{"compound": "Sc₂Pd₆B", "space_group": "R-3m", "method": "r2SCAN meta-GGA", "resistivity–mean free path product along the worst axis [×10⁻¹⁶ Ω m²]": 28.5}
{"compound": "Ba₂In₄Ga₃Sn", "space_group": "P-4m2", "method": "r2SCAN meta-GGA", "resistivity–mean free path product along the worst axis [×10⁻¹⁶ Ω m²]": 89.2}
{"compound": "Y2Pd3Al9", "space_group": "C2/c", "method": "r2SCAN meta-GGA", "resistivity–mean free path product along the worst axis [×10⁻¹⁶ Ω m²]": 39.2}
{"compound": "LaY5S6", "space_group": "C2/m", "method": "r2SCAN meta-GGA", "resistivity–mean free path product along the worst axis [×10⁻¹⁶ Ω m²]": 12.2}
{"compound": "Ba₂Ag₃GaAl₄", "space_group": "P-4m2", "method": "r2SCAN meta-GGA", "resistivity–mean free path product along the worst axis [×10⁻¹⁶ Ω m²]": 35.8}
{"compound": "Mg₄Pt₃Au", "space_group": "P4/mmm", "method": "r2SCAN meta-GGA", "resistivity–mean free path product along the worst axis [×10⁻¹⁶ Ω m²]": 15.1}
{"compound": "Sc₃NiZn", "space_group": "Cmcm", "method": "r2SCAN meta-GGA", "resistivity–mean free path product along the worst axis [×10⁻¹⁶ Ω m²]": 44.8}
{"compound": "SrGe₂", "space_group": "R-3m", "method": "r2SCAN meta-GGA", "resistivity–mean free path product along the worst axis [×10⁻¹⁶ Ω m²]": 109}
{"compound": "Sc₅TiIn₂", "space_group": "Amm2", "method": "r2SCAN meta-GGA", "resistivity–mean free path product along the worst axis [×10⁻¹⁶ Ω m²]": 44.7, "current spin polarisation P [%]": -15}
{"compound": "Ba₂AgAu₄Ge₃", "space_group": "P-4m2", "method": "r2SCAN meta-GGA", "resistivity–mean free path product along the worst axis [×10⁻¹⁶ Ω m²]": 36.8}
{"compound": "Fe₇Co", "space_group": "P2/m", "method": "r2SCAN meta-GGA", "resistivity–mean free path product along the worst axis [×10⁻¹⁶ Ω m²]": 9.32, "current spin polarisation P [%]": 56}
{"compound": "CaAg12", "space_group": "I4/mmm", "method": "r2SCAN meta-GGA", "resistivity–mean free path product along the worst axis [×10⁻¹⁶ Ω m²]": 12.6}
{"compound": "LaFeNi₂", "space_group": "P6₃/mmc", "method": "r2SCAN meta-GGA", "resistivity–mean free path product along the worst axis [×10⁻¹⁶ Ω m²]": 66.7}
{"compound": "La2CoRhSi4", "space_group": "Amm2", "method": "r2SCAN meta-GGA", "resistivity–mean free path product along the worst axis [×10⁻¹⁶ Ω m²]": 29.2}
{"compound": "Sr₂Pt₃Al₅", "space_group": "Ibam", "method": "r2SCAN meta-GGA", "resistivity–mean free path product along the worst axis [×10⁻¹⁶ Ω m²]": 34.6}
{"compound": "Sc₄CBr₄Cl", "space_group": "C2/m", "method": "r2SCAN+rVV10", "resistivity–mean free path product along the worst axis [×10⁻¹⁶ Ω m²]": 239}
{"compound": "WRhPt", "space_group": "Imm2", "method": "r2SCAN meta-GGA", "resistivity–mean free path product along the worst axis [×10⁻¹⁶ Ω m²]": 21.8}
{"compound": "In2ZrNb2S6", "space_group": "R32", "method": "r2SCAN+rVV10", "resistivity–mean free path product along the worst axis [×10⁻¹⁶ Ω m²]": 333, "current spin polarisation P [%]": 7}
{"compound": "In4Ga5", "space_group": "I4/mmm", "method": "r2SCAN meta-GGA", "resistivity–mean free path product along the worst axis [×10⁻¹⁶ Ω m²]": 8.82}
{"compound": "Ni₃RuGa₄", "space_group": "P4/mmm", "method": "r2SCAN meta-GGA", "resistivity–mean free path product along the worst axis [×10⁻¹⁶ Ω m²]": 29.9}
{"compound": "BaMn4Se8", "space_group": "R-3m", "method": "r2SCAN+rVV10", "resistivity–mean free path product along the worst axis [×10⁻¹⁶ Ω m²]": 63.5, "current spin polarisation P [%]": 100}
{"compound": "Cu₅Au₆Zn", "space_group": "Immm", "method": "r2SCAN meta-GGA", "resistivity–mean free path product along the worst axis [×10⁻¹⁶ Ω m²]": 9.27}
{"compound": "Zr4AgIn", "space_group": "Cmmm", "method": "r2SCAN meta-GGA", "resistivity–mean free path product along the worst axis [×10⁻¹⁶ Ω m²]": 22.7}
{"compound": "Zr₄PdPt", "space_group": "P4/mcc", "method": "r2SCAN meta-GGA", "resistivity–mean free path product along the worst axis [×10⁻¹⁶ Ω m²]": 22.3}
{"compound": "Y₄ScIn₅", "space_group": "P4/mmm", "method": "r2SCAN meta-GGA", "resistivity–mean free path product along the worst axis [×10⁻¹⁶ Ω m²]": 42.9}
{"compound": "Zr₃C₂N", "space_group": "C2/c", "method": "r2SCAN meta-GGA", "resistivity–mean free path product along the worst axis [×10⁻¹⁶ Ω m²]": 16.4}
{"compound": "La₅Fe₂Cu", "space_group": "I4/mcm", "method": "r2SCAN meta-GGA", "resistivity–mean free path product along the worst axis [×10⁻¹⁶ Ω m²]": 31.7}
{"compound": "Hf₂RuAu", "space_group": "P4/mmm", "method": "r2SCAN meta-GGA", "resistivity–mean free path product along the worst axis [×10⁻¹⁶ Ω m²]": 12.0}
{"compound": "ScZrCu₄Al₂", "space_group": "P4/mmm", "method": "r2SCAN meta-GGA", "resistivity–mean free path product along the worst axis [×10⁻¹⁶ Ω m²]": 17.4}
{"compound": "NaIrIn5", "space_group": "P4/mmm", "method": "r2SCAN meta-GGA", "resistivity–mean free path product along the worst axis [×10⁻¹⁶ Ω m²]": 15.7}
{"compound": "GdCd2", "space_group": "P6/mmm", "method": "r2SCAN meta-GGA", "resistivity–mean free path product along the worst axis [×10⁻¹⁶ Ω m²]": 18.2, "current spin polarisation P [%]": 7}
{"compound": "Mg₈Pt₂Au", "space_group": "Immm", "method": "r2SCAN meta-GGA", "resistivity–mean free path product along the worst axis [×10⁻¹⁶ Ω m²]": 18.1}